At the HSE06-D3(BJ)//r2SCAN+rVV10 with a CCSD(T) cluster correction level, the etch step (*O)3SiF + Cl2(g) → (*O)2SiClF + *OCl (Cl2 breaking the Si-O back bond) on α-quartz SiO₂(101̄0) with 7.6 vicinal silanols per nm² (cell area 1.31 nm²) (remark: not checked against measurements; the reference surface relaxed to a lower form) shows an adsorption energy E_ads before reaction (negative = exothermic) of -0.32 eV and an energy change on forming the product from the separated reactants of 2.57 eV.

At the HSE06 level, the (Ca_Al + Hf_Al) complex in alpha-Al₂O₃ (R3̄c, rhombohedral) (charge +1, spin 1/2, about C1 symmetry, nucleus: Ca with 6 O at 2.06 to 2.41 Å, part of the defect, 4.07 Å from the atom with the most spin) shows a calcium-43 NQCC of -5.89 MHz, a nuclear quadrupole coupling asymmetry η of 0.56, a Voronoi spin population of the atom of 0.016 electrons, a s-orbital spin population in the atom's PAW sphere of 0.003 electrons, a p-projected spin magnetization within the atom's PAW sphere of 0.006 electrons and a Nd↑ − Nd↓ in the atom's PAW sphere of 0.010 electrons.